Crystal; Symmetry; System; Theory; Remark; Result
IrAl3; No. 194; (0001) slab, Na3As-type structure, 15.5 Å slab, stepped surface, 8.53 × 8.53 Å cell at 60°, one of the two faces, Al atom 2.33 Å below the topmost atom; DFT-r2SCAN; "r2SCAN probably overstates the clean faces' magnetism; may depend on the slab's thickness"; "net Bader charge 1.86 e; minimum Al-Ir distance 2.47 Å"
AlN; No. 186; (0001) slab, 19.9 Å WZ slab, stepped termination (2D cell 6.21 Å, 6.21 Å, 60°), Al site 2.41 Å inward of one face's outermost atom; DFT-r2SCAN; may depend on the slab's thickness; "net Bader charge 2.41 e; minimum Al-N distance 1.811 Å"
ZnO; P63mc; (0001) surface, wurtzite structure, 20.9 Å slab, with a stepped cut in a cell of 6.48 × 6.48 Å at 60°, on one of the slab's two faces, for the O atom 0.85 Å below the outermost atom; DFT-r2SCAN; may depend on the slab's thickness; "net Bader charge -1.25 e; minimum O-Zn distance 1.954 Å"
TaN; No. 225; (111) slab, 17.8 Å slab, cut between atomic planes 1.27 Å apart, with Ta outermost on one side and N on the other, reconstructed in a cell of 3.11 × 5.38 Å, on the side cut with Ta outermost, for the outermost N atom; DFT-r2SCAN; "in r2SCAN the structure is unstable, or nearly so, even before it's strained; may depend on the slab's thickness; the slab may have begun to change phase, so it may depend on the thickness; the clean faces are a reconstruction, which may need heat to form; the slab has begun to turn into another phase"; "net Bader charge -1.50 e; minimum N-Ta distance 1.954 Å"
ScN; Fm-3m; (211) surface, 15.6 Å slab, with a stepped cut in a cell of 6.36 × 7.79 Å, for the Sc atom 1.30 Å below the outermost atom; DFT-r2SCAN; may depend on the slab's thickness; "net Bader charge 1.90 e; minimum Sc-N distance 2.073 Å"
HfB2; No. 191; (10-10) slab, AlB2-type structure, 16.3 Å slab, stepped surface, 4.69 × 4.69 Å cell at 96°, one of the two faces, Hf atom 0.72 Å below the topmost atom; DFT-r2SCAN; r2SCAN probably overstates the clean faces' magnetism; "net Bader charge 1.67 e; minimum Hf-B distance 2.45 Å"
BaTiO3; No. 99; (110) slab, tetragonal perovskite structure, 16.8 Å slab, a cut that shares one atomic plane's atoms between the two sides, with O outermost on both sides, reconstructed in a cell of 6.96 × 6.96 Å at 107°, for the Ti atom 0.94 Å below the outermost atom; DFT-r2SCAN; "in r2SCAN the structure is unstable, or nearly so, even before it's strained; may depend on the slab's thickness"; "net Bader charge 2.18 e; minimum Ti-O distance 1.76 Å"
ZnSe; No. 216; (111) slab, one face of a slab cut with steps, 19.6 Å thick, lateral cell 8.02 by 8.02 Å, included angle 60°, Se lying 0.83 Å under that face's outermost atom; DFT-r2SCAN; may depend on the slab's thickness; "net Bader charge -0.85 e; minimum Se-Zn distance 2.39 Å"
TiSi; No. 62; (100) slab, FeB structure type (b < c < a), 19.5 Å thick slab with a stepped cut in a 4.99 Å × 7.26 Å cell, at one of its two faces, Ti site 0.90 Å beneath the outermost atom; DFT-r2SCAN; r2SCAN probably overstates the clean faces' magnetism; "net Bader charge 1.28 e; minimum Ti-Si distance 2.522 Å; local magnetic moment 0.40 Bohr magnetons"
CuAu; P4/mmm; (110) surface, L10 structure, 17.1 Å slab, with a stepped cut in a cell of 2.84 × 7.18 Å, for the Au atom 0.89 Å below the outermost atom; DFT-r2SCAN; -; "net Bader charge -0.30 e; minimum Au-Cu distance 2.595 Å"